Compound & Symmetry & Functional & Result \\
\hline
As$_{2}$Li$_{2}$Si & P2$_{1}$2$_{1}$2$_{1}$ & DFT (r2SCAN) & formation energy -0.54 eV per atom \\
Na3Ni2S2O8F3 & Fmm2 & the learned potential PET-OMATPES, at its own relaxed structure and not DFT's & volume in a learned potential, at its own relaxed structure 11.95 Å³ per atom; formation energy in a learned potential, at its own relaxed structures -1.943 eV per atom; energy above rivals in a learned potential, at its own relaxed structures 2 meV per atom \\